Formula	Symmetry	Theory	Result
SrAu2Zn3	C2/m	r²SCAN	DOS at E_F with SOC 0.31 per eV per atom
Y5Au2	C2/c	r²SCAN	DOS at E_F with SOC 0.87 per eV per atom
La4NiPt3	Pmm2	r²SCAN	DOS at E_F with SOC 0.72 per eV per atom; atomisation energy per atom including spin-orbit effects 5.42 eV/atom
ZrW14Mo	Cmmm	r²SCAN	DOS at E_F with SOC 0.35 per eV per atom